DFT (r2SCAN) predicts that Cu3Nb14S24 (space group P1) has a magnetic moment of 0.0 μB per atom. DFT (r2SCAN) predicts that the V-Ga compound V3Ga4 (space group P4/nmm) has a magnetic moment of 0.0 μB per atom.